Simulation summary

According to derived from a search for surface states (r2SCAN), In1 O4 P1 (Pnma, no. 62) (remark: may differ on a face or cut of like energy) has a share of the crystal's semilocal gap that the face keeps of 89 %.